DFT results

Formula & Space group & System & Functional & Remark & Result \\
\hline
monoclinic hafnium oxide & - & carbon–yttrium complex (C_O–Y_Hf), most stable configuration of each charge state & DD-r2SCAN & not checked against measurements & transition level above valence band (+2/0) 3.51 eV; pressure coefficient of the transition level's height above the valence band (+2/0) 22 meV/GPa; pressure coefficient of the transition level's depth below the conduction band (+2/0) -14 meV/GPa \\
α-Ga2O3 & R-3c & Ce on Ga's site & hybrid DFT (HSE06) & less sure for a partly filled d or f shell; a charge may not be stable; the carriers may be the host's own; the host's gap may be too narrow; not checked against measurements & transition level above valence band (+2/+1) 0.19 eV; transition level below conduction band (+2/+1) 4.45 eV \\